Computed values

Within DFT-r2SCAN, O_As substitutional defect at a 30° Shockley partial with As core in GaAs in F4̄3m, No. 216 (Burgers vector 1/6⟨112⟩, line along ⟨110⟩, glide plane (111), core structure: glide set, with its core atoms paired along the line, one defect per 16.0 Å of line) (remark: not checked against measurements) is found to have a charge transition level ε(+1/-1) in the bulk, relative to the VBM of 0.71 eV.
Ni_Si at a 90° Si-core Shockley partial on the (0001) basal plane of SiC in P6₃mc, No. 186 (4H polytype, Burgers vector 1/3⟨1-100⟩, line along ⟨11-20⟩, glide plane (0001), core structure: glide set, with the double-period reconstruction, one defect per 12.3 Å of line) was studied in HSE06 on r2SCAN geometries (remark: not checked against measurements), where its charge transition level ε(-1/-2) in the bulk, relative to the VBM equals 2.28 eV.
Within DFT-r2SCAN, H_N at the perfect basal screw dislocation in GaN in P6₃mc, No. 186 (Burgers vector 1/3⟨11-20⟩, line along ⟨11-20⟩, core structure: shuffle set, in the middle of a six-membered ring, one defect per 12.7 Å of line) (remark: not checked against measurements) is found to have a +2/0 charge-state transition energy at the dislocation core, referenced to the bulk valence band edge of 1.23 eV and a charge transition level ε(+2/0) in the bulk, relative to the VBM of 1.71 eV.
Positive (interstitial-type) Frank partial with an Cr interstitial in Si in Fd3̄m, No. 227 (Burgers vector 1/3⟨111⟩, line along ⟨110⟩, fault plane (111), core structure: 5/7 ring, with every atom fourfold, one defect per 15.4 Å of line) was studied in DFT-r2SCAN (remark: not checked against measurements), where its charge transition level ε(+1/0) in the bulk, relative to the VBM equals 0.71 eV.